compound, symmetry, method, Bader partial charge averaged over Ti sites [e], Bader partial charge averaged over Mo sites [e], Bader partial charge averaged over Ni sites [e]
Ti2MoNi, "P4/mmm, no. 123", DFT (r2SCAN), 1.20, -1.08, -1.31